Simulation summary

| crystal | space group | case | functional | remark | result |
|---|---|---|---|---|---|
| β-Si3N4 | - | (Mg_{Si}–P_{Si}) defect complex, most stable configuration of each charge state | hybrid DFT (HSE06) | not checked against measurements | lowest principal value of the elastic dipole (positive if it expands the crystal) (charge -1, Fermi level at the valence band top) 6.4 eV; middle principal value of the elastic dipole (positive if it expands the crystal) (charge -1, Fermi level at the valence band top) 10.1 eV; highest principal value of the elastic dipole (positive if it expands the crystal) (charge -1, Fermi level at the valence band top) 14.1 eV |
| H interstitial in an amorphous In-Sn mixed oxide (In:Sn = 5:1 by moles of metal) | - | average over samples | HISS + transition-state theory with r2SCAN prefactors | a learned potential made the glass; the activation energy is too high, to judge by measurements on In-Ga-Zn oxides | log10 of the defect's diffusivity in cm²/s (charge +1, at 100 °C) -20.5; log10 of the defect's diffusivity in cm²/s (charge +1, at 200 °C) -16.4; log10 of the defect's diffusivity in cm²/s (charge +1, at 300 °C) -13.8; log10 of the defect's diffusivity in cm²/s (charge +1, at 400 °C) -11.9 |
| one Au adatom on strained Rh(111) (εxx = εyy = +1.5%) | - | - | DFT (PBEsol) | the same calculation in r2SCAN+rVV10 missed its lab check on metal adatoms | adsorption energy from the free atom (negative if bound) -3.412 eV |
| pristine (110) surface of rutile GeO2 | - | ordered monolayer of the carboxylic acid C11H5F17O2 (R-COOH → RCOO* + H*, R = 1H,1H,2H,2H-perfluorodecyl, H* on a surface anion), 2-molecule cell, 3.74 molecules/nm² | rev-vdW-DF2 | this kind of calculation missed its lab check; sensitive to the slab's thickness; such changes were mostly too negative | change in work function on coating (the step in the vacuum level, with no band bending) -0.45 eV |
| surface dissociation step RuH2(PF3)2* + * → RuH(PF3)2* + H* on Al/Ru-terminated RuAl(110) | - | - | harmonic transition-state theory on rev-vdW-DF2 | this method missed its lab check on barriers; a bond is so stretched that an adsorbate may be little more than its pieces; a ligand is bound by another atom than usual | log10 of the forward rate constant in s⁻¹ (200 °C) 9.9; log10 of the forward rate constant in s⁻¹ (300 °C) 10.4; log10 of the forward rate constant in s⁻¹ (400 °C) 10.7 |
| Ga2O3 with an amorphous structure | - | O atom (bonded to 3 Ga; 3.34 Å from the defect) at interstitial H (charge -1; as a hydroxyl; nearest metals Ga at 2.4 Å, Ga at 2.6 Å, Ga at 2.6 Å, Ga at 2.7 Å and Ga at 2.8 Å) | HSE06 on r2SCAN geometries | such values missed their lab check; a learned potential made the glass; metals trap two of the electrons; includes a lasting rearrangement of the glass | quadrupole coupling C_Q of ¹⁷O 5.04 MHz |
| α-cristobalite SiO2(101) with 4.9 single silanols per nm² | - | reaction O-AlMe2* + H2O2 → O-AlMe(OMe)* + H2O (oxidant's insertion; following O-H* + AlMe3 → O-AlMe2* + CH4; the grafted Al is bonded to one O and one OH of the surface), 1.63 nm² cell | HSE06-D3(BJ)//r2SCAN+rVV10 | not checked against measurements; a lower path may exist | activation barrier (from the adsorbed state) 1.02 eV; transition-state energy (relative to the separated reactants) 0.23 eV; reverse barrier (from an intermediate) 5.27 eV; overall barrier (largest rise from any state to a later one, desorption included) 1.05 eV |
| MgO | Fm-3m, #225 | (Li_{Mg}–N_{O}) defect complex, charge -1, spin 1/2, about C4v symmetry, nucleus: Mg with 5 O at 2.06 to 2.11 Å and 1 N at 2.14 Å, 2.14 Å from the atom with the most spin | hybrid DFT (HSE06) | the isotropic part lacks core polarization | isotropic ²⁵Mg hyperfine coupling a -11.3 MHz; axial ²⁵Mg hyperfine coupling b (A∥ = a + 2b) -2.41 MHz |
| CH3CHCH3* → CH3CHCH2* + H* on the Si/Ti-terminated C54-TiSi2(131) surface (lattice parameters a < b < c) | - | - | harmonic transition-state theory on rev-vdW-DF2 | this method missed its lab check on barriers | log10 of the forward rate constant in s⁻¹ (200 °C) 7.6; log10 of the forward rate constant in s⁻¹ (300 °C) 8.7; log10 of the forward rate constant in s⁻¹ (400 °C) 9.4; log10 of the backward rate constant in s⁻¹ (300 °C, per site at unit coverages) 9.2 |
| bare m-WO3(001) surface | - | ordered monolayer of the thiol C6HF5S (R-SH → RS* + H*, R = pentafluorophenyl, H* on a surface anion), 2-molecule cell, 3.69 molecules/nm² | rev-vdW-DF2 | this kind of calculation missed its lab check; such tilts were far too large; protons moved, so the layer isn't quite the equation's product | mean tilt of the tails from the surface normal 34.5 degrees |
| adsorbed Zn cluster of size n = 2 on Ti(0001) | - | no reaction with the surface | RPBE | the same calculation in r2SCAN+rVV10 missed its lab check; the slab's magnetism may be an artefact | energy of the heaped or upright form less the flat-lying form 0.96 eV |
| gaseous MgClI | - | name: chloroiodomagnesium | binary-encounter-Bethe (BEB) theory on G0W0 levels//ωB97X-D3(BJ) | not checked against measurements | total electron-impact ionization cross section at 12 eV 0.870 Å²; total electron-impact ionization cross section at 15 eV 3.23 Å²; total electron-impact ionization cross section at 20 eV 6.33 Å²; total electron-impact ionization cross section at 30 eV 9.78 Å²; total electron-impact ionization cross section at 50 eV 11.7 Å²; total electron-impact ionization cross section at 70 eV 11.5 Å² |